Simulation summary

1. Cd(0001) on polar orthorhombic hafnia-structured ZrO₂(210): r²SCAN+rVV10 (remark: this method failed a lab check: a work of adhesion's change between two substrates) reversible work per unit area to separate the interface into two free surfaces 0.70 J/m2, metal–substrate work of adhesion W_a (not exceeding 2σ_metal) 0.70 J/m2, contact angle (CA) 58 degrees
2. ThN(100) with a TiRu(111) overlayer: r²SCAN+rVV10 work per unit area to separate the interface into two free surfaces 3.35 J/m2, d_min (film–substrate) 2.13 angstrom, work function of TiRu minus that of ThN 1.85 eV
3. Os(0001) on Ta₂C(011̄2): r²SCAN+rVV10 reversible work per unit area to separate the interface into two free surfaces 4.33 J/m2, metal–substrate work of adhesion W_a (not exceeding 2σ_metal) 4.33 J/m2, contact angle (CA) 79 degrees, interfacial distance 2.02 angstrom
4. HoAs(100) with a Ta₃B₂(100) overlayer: r²SCAN+rVV10 work per unit area to separate the interface into two free surfaces 2.23 J/m2, d_min (film–substrate) 2.62 angstrom, work function of Ta₃B₂ minus that of HoAs 0.28 eV
5. LuIr₂(111) with a Ta₂C(0001) overlayer: r²SCAN+rVV10 work per unit area to separate the interface into two free surfaces 5.76 J/m2, d_min (film–substrate) 2.67 angstrom, work function of Ta₂C minus that of LuIr₂ -0.44 eV
6. MgAl₂Se₄(0001) with a Sb₂Te(0001) overlayer: r²SCAN+rVV10 (remark: this method failed a lab check: work of separation) work per unit area to separate the interface into two free surfaces 0.20 J/m2
7. cubic HfO₂(111) with a RbLaO₂(0001) overlayer: r²SCAN+rVV10 work per unit area to separate the interface into two free surfaces 0.25 J/m2, d_min (film–substrate) 3.32 angstrom, dipole-induced potential shift at the interface -1.45 eV
8. P-31c Ti6O(10-10) on Pm-3m LuPd(110): r²SCAN+rVV10 work per unit area to separate the interface into two free surfaces 2.65 J/m2, d_min (film–substrate) 2.48 angstrom, work function of Ti₆O minus that of LuPd -0.24 eV